{"compound": "Ag2 Cr1 O2 (10-10) surface", "space_group": "P-3m1", "system": "7.6 Å slab", "method": "GGA-PBEsol", "net magnetization [μB/atom]": 0.53}
{"compound": "Cr1 S6 V2", "space_group": "C2/m", "system": "2D slab, 2 monolayers", "method": "r2SCAN+D3(BJ)", "remark": "doubtful: the cells may differ in a second way, such as a distortion that only some of them made, so their differences needn't come from the stated change", "net magnetization [μB/atom]": 0.45}